Simulation summary

r2SCAN predicts that PbGe₁₃ [I-4m2] has a formation energy of 0.06 eV/atom.
HLE16 predicts that GaAl4P5 [I-4m2] has a hole mass (harmonic mean over directions) of 0.388 m_e.
HSE06 predicts that In₅AuBa [P4/mmm] has a bulk modulus of 43 GPa.
r2SCAN predicts that ZnSrBaAsSb [Pm] has a mean electron effective mass of 0.63 m_e.
PET-OMat-S (machine-learned potential) gives Ga₅InSr₄Si₂ [Imm2] (remark: without LO-TO splitting) a highest zone-center phonon frequency of 275 cm-1.
LDA predicts that Sn3Si5Ge8 [R3m] (remark: doubtful: it includes the strain energy of another functional's geometry) has a formation energy of 0.09 eV/atom.
HSE06 gives Cu₂SrSiS₄ [I-42m] (biaxial ε_∥ = +1.2%, (001) plane) a volume of 20.1 Å³/atom.
vdW-DF-cx predicts that Nb₃Mo₅ [P4/mmm] has a calculated band gap of 0.00 eV.